ZrO2:Al (6.25 cat%) in the monoclinic P21/c phase with compensating V_O on 1.56% of sites, Zr30Al2O63 SQS supercell, one configuration, matched to the polar phase's (001) plane at -2% biaxial strain, own lowest-energy orientation | LDA (remark: not checked against measurements) | energy relative to the polar orthorhombic Pca2_1 film: -17.9 meV per formula unit
Hf0.5Zr0.5O2, tetragonal, S.G. P42/nmc, 6.25% of cation sites occupied by Ge, Hf15Zr15Ge2O64 SQS supercell, one configuration, matched to the polar phase's (001) plane at +1% biaxial strain, own lowest-energy orientation | LDA (remark: the same calculation in r2SCAN+rVV10 missed its lab check; the tetragonal cell is distorted, and is tetragonal only on average) | energy relative to the polar orthorhombic Pca2_1 film: 0.6 meV per formula unit
HfO2 in the orthorhombic Pbcn structure, in-plane lattice fixed to the polar phase's (101) plane at +1% biaxial strain, most stable orientation of this phase | r2SCAN (remark: not checked against measurements) | energy relative to the polar orthorhombic Pca2_1 film: 42.7 meV per formula unit
polar orthorhombic (Pca21) ZrO2 with Y on 6.25% of the cation sites and Ta on 6.25% of the cation sites, clamped to the polar phase's (001) plane at 0% biaxial strain, in its own lowest orientation, one quasi-random Zr28Y2Ta2O64 cell | r2SCAN (remark: not checked against measurements) | energy relative to the polar orthorhombic Pca2_1 film: 0.0 meV per formula unit
vacancy-compensated Mg-doped Pca2₁ Hf0.5Zr0.5O2, Mg on 3.12% of cation sites and vacancies on 1.56% of O sites, Zr16Hf15MgO63 SQS supercell, one configuration, matched to the polar phase's (001) plane at +2% biaxial strain, own lowest-energy orientation | r2SCAN+rVV10 (remark: not checked against measurements) | energy relative to the polar orthorhombic Pca2_1 film: -14.5 meV per formula unit
vacancy-compensated Mg-doped Pca2₁ HfO2, Mg on 3.12% of cation sites and vacancies on 1.56% of O sites, Hf31MgO63 SQS supercell, one configuration, matched to the polar phase's (111) plane at 0% biaxial strain, own lowest-energy orientation | r2SCAN+rVV10 (remark: not checked against measurements) | energy relative to the polar orthorhombic Pca2_1 film: 0.0 meV per formula unit
nonpolar orthorhombic Pbcn polymorph of HfO2 at an Si cation fraction of 6.25%, Hf30Si2O64 SQS supercell, one configuration, matched to the polar phase's (001) plane at 0% biaxial strain, own lowest-energy orientation | r2SCAN+rVV10 (remark: not checked against measurements) | energy relative to the polar orthorhombic Pca2_1 film: 76.1 meV per formula unit
antipolar orthorhombic (Pbca) Hf0.5Zr0.5O2, clamped to the polar phase's (111) plane at -1% biaxial strain, in its own lowest orientation, one quasi-random Hf16Zr16O64 cell | r2SCAN (remark: not checked against measurements) | energy relative to the polar orthorhombic Pca2_1 film: -16.3 meV per formula unit